DFT results

r2SCAN gives ScGaAlN3 (Imm2) (at 7.5 GPa) a frequency of the lowest Γ-point optical mode (negative values denote imaginary frequencies) of 180.3 cm^-1, an average lattice thermal conductivity at 300 K of 11.19 W/m·K and a mean κ<sub>lat</sub> of the monoisotopic crystal at T = 300 K of 11.22 W/m·K.
r2SCAN predicts that Sn3Si4C3 (R3m) (remark: doubtful: the k-mesh, or the interpolation on it, may be too coarse) has a frequency of the lowest Γ-point optical mode (negative values denote imaginary frequencies) of 42.54 cm^-1.
PBEsol predicts that TaIrNi (No. 194) has a frequency of the lowest Γ-point optical mode (negative values denote imaginary frequencies) of 67.26 cm^-1, a phonon-limited in-plane resistivity ρ<sub>ab</sub> at 300 K of 29.67 μΩ cm, a phonon-induced electrical resistivity in the c direction at 300 K of 15.69 μΩ cm, an electron-phonon coupling strength λ of 0.186 and an electronic mean free path at T = 300 K of 14.38 nm.
r2SCAN gives Ag<sub>4</sub>AuSn (No. 5) (-1.2% uniaxial strain along [001]) a frequency of the lowest Γ-point optical mode (negative values denote imaginary frequencies) of 57.05 cm^-1.
PBEsol predicts that 9R-ZnS (No. 160) has a frequency of the lowest Γ-point optical mode (negative values denote imaginary frequencies) of 63.78 cm^-1, a one-third of the trace of the high-frequency dielectric tensor of 6.046, a long-wavelength index of refraction (isotropic average) of 2.459 and a n<sub>e</sub> − n<sub>o</sub> of 0.017. Experiment gives ZnS (cubic, F-43m) a refractive index of 2.3 (at 1060 nm, 298 K). Experiment gives ZnS (phase not stated) an electronic permittivity of 5.14 (298 K). Experiment gives ZnS (wurtzite, P63mc) a size of the birefringence of 0.004 (single crystal, at 1400 nm).
r2SCAN predicts that GdScO<sub>3</sub> (No. 62) (-1% uniaxial strain along [001]) has a frequency of the lowest Γ-point optical mode (negative values denote imaginary frequencies) of 84.90 cm^-1.
PBEsol predicts that Pt<sub>4</sub>SiGe (No. 74) has a frequency of the lowest Γ-point optical mode (negative values denote imaginary frequencies) of -52.39 cm^-1.
LDA predicts that SbRh<sub>3</sub> (No. 221) has a frequency of the lowest Γ-point optical mode (negative values denote imaginary frequencies) of 124.7 cm^-1.
PBEsol gives PdRu<sub>7</sub>Si<sub>4</sub> (No. 121) (on the lattice of PdPt7Si4) a frequency of the lowest Γ-point optical mode (negative values denote imaginary frequencies) of 99.55 cm^-1.
PBEsol predicts that BaPtZnIn (No. 160) (+0.75% uniaxial strain along [0001]) has a frequency of the lowest Γ-point optical mode (negative values denote imaginary frequencies) of 61.06 cm^-1.
r2SCAN predicts that Sn3PbSi2 (Imm2) (on the lattice of Sn3GeSi2) has a frequency of the lowest Γ-point optical mode (negative values denote imaginary frequencies) of 18.54 cm^-1.
PET-OMat-S (machine-learned potential) predicts that PdNi<sub>2</sub>Sn (No. 123) has a frequency of the lowest Γ-point optical mode (negative values denote imaginary frequencies) of 114.9 cm^-1.
PET-OMAD-S (machine-learned potential) predicts that tetragonal WO3 (P4/ncc) (+3% uniaxial strain along [110]) has a frequency of the lowest Γ-point optical mode (negative values denote imaginary frequencies) of -237.8 cm^-1.
MACE-MPA-0 (machine-learned potential) predicts that ScHfRuPt (No. 216) has a frequency of the lowest Γ-point optical mode (negative values denote imaginary frequencies) of 120.2 cm^-1.
r2SCAN predicts that Y3LuB4 (Cm) (+1.6% biaxial strain in the (001) plane, other dimensions held) has a frequency of the lowest Γ-point optical mode (negative values denote imaginary frequencies) of 109.5 cm^-1.
LDA gives NiAgPb4 (No. 123) a frequency of the lowest Γ-point optical mode (negative values denote imaginary frequencies) of 27.24 cm^-1.